Calculated properties

hydroxylated monoclinic HfO2(-111), with 2.3 terminal OH and 2.3 bridging OH per nm², reaction O-H* + MoO2Cl2 → O-MoO2Cl* + HCl (first ligand exchange), 1.31 nm² cell by ωB97M-V//r²SCAN+rVV10 (remark: r2SCAN+rVV10 missed its lab check on barriers; the saddle covers only part of the step) -> transition-state energy relative to the adsorbed state 0.75 eV, ETS − E(separated reactants) -1.59 eV, activation energy of the reverse reaction starting from an intermediate 0.69 eV, overall energy barrier including desorption (largest rise from any state to a later one) 0.94 eV
clean (111) surface of Ir, reaction F* + BF2* → BF3 (ligand's removal by a reducing agent's fragment; following BF3 → BF2* + F*; the grafted B is bonded to one Ir of the surface), surface cell area 1.02 nm² by r²SCAN+rVV10 (remark: not checked against measurements; no saddle was found) -> Ea from the start of the path 0.00 eV, overall energy barrier including desorption (largest rise from any state to a later one) 0.33 eV
amorphous Al₂O₃ with 7.2 OH/nm², reaction Mo(NMe2)4 → Mo(NMe2)3* + NMe2* (with one of the surface's OH pulled off it and onto the Mo in the product's settled form, so that the unit has no bond to the surface; Mo(NMe2)4 = tetrakis(dimethylamido)molybdenum), 1.11 nm² surface unit cell by optB88-vdW//r²SCAN+rVV10 (remark: r2SCAN+rVV10 missed its lab check on barriers; a higher saddle may lie on the way; a lower, reacted state exists; a structure isn't fully relaxed; crowded by its periodic images; one patch of a glass that a learned potential made; other bonds change too; the slab has a lower form) -> ΔE‡ (from the adsorbed state) 1.43 eV
bare (100) face of TiN, reaction AlMe2(OiPr) → C5H12AlO* + H* (by C-H scission, with the H going to the surface's N; AlMe2(OiPr) = isopropoxodimethylaluminium), 1.16 nm² surface unit cell by optB88-vdW//r²SCAN+rVV10 (remark: r2SCAN+rVV10 missed its lab check on barriers) -> ΔE‡ (from the adsorbed state) 1.47 eV, energy of the transition state with respect to the separated reactants -1.18 eV
Cu₂O(100) with a bridging OH density of 5.6 nm⁻², as a model of the native oxide on Cu, reaction SiMe2(NMe2)2 → SiMe2(NMe2)* + NMe2* (with further changes of bonds; SiMe2(NMe2)2 = bis(dimethylamino)dimethylsilane), 1.43 nm² surface unit cell by HSE06-D3(BJ)//r²SCAN+rVV10 (remark: r2SCAN+rVV10 missed its lab check on barriers; the saddle covers only part of the step) -> ΔE‡ (from the adsorbed state) 1.64 eV, energy of the transition state with respect to the separated reactants 0.54 eV
H-covered Si(001)-2×1, strained by −3.0% in its plane, reaction Si3H8(g) + H* → SiH3* + Si2H6(g) (exchange with a surface group; the molecule's Si atom gives one of its own H atoms to the leaving group, and takes the surface's) at a surface Si atom, 2.22 nm² cell by HSE06-D3(BJ)//r²SCAN+rVV10 (remark: not checked against measurements; a higher saddle may lie on the way; a lower path may exist) -> transition-state energy relative to the adsorbed state 1.99 eV, ETS − E(separated reactants) 1.37 eV, energy barrier of the reverse surface reaction, from adsorbed products 2.13 eV, overall energy barrier including desorption (largest rise from any state to a later one) 1.99 eV
bare AlN(10-10) facet, reaction Hf(NMe2)4 → Hf(NMe2)3* + NMe2* (dissociative adsorption), surface cell area 0.93 nm² by RPBE//r²SCAN+rVV10 (remark: r2SCAN+rVV10 missed its lab check on barriers; a barrierless path may exist; a higher saddle may lie on the way; a lower path may exist; crowded by its periodic images; the saddle covers only a later part of the step) -> Ea from the start of the path 0.12 eV, ETS − E(separated reactants) -1.64 eV, reverse barrier height Eb,rev 0.17 eV
methylated amorphous SiO2 (a model of SiOCH), with 2.8 Si-CH3 and 1.4 OH per nm², reaction O-H* + Hf(MeCp)2Me(OMe) → O-Hf(MeCp)2Me* + MeOH (Hf(MeCp)2Me(OMe) = methoxo(methyl)bis(methylcyclopentadienyl)hafnium), 1.45 nm² cell by r²SCAN+rVV10 (remark: this method missed its lab check on barriers; one patch of a glass that a learned potential made; the slab may have a lower form) -> ΔE‡ (from the adsorbed state) 0.54 eV, energy of the transition state with respect to the separated reactants -0.54 eV